First-principles data

Q: What does r2SCAN+D3(BJ) give for ordered Zr₀.₅Ti₀.₅Se₂ in No. 10?
A: The density is 5.319 g/cm³, the mean distance to the nearest neighbour is 2.590 Å, the mean distance from Ti to its 6 nearest neighbours is 2.575 Å and the mean distance from Zr to its 6 nearest neighbours is 2.668 Å.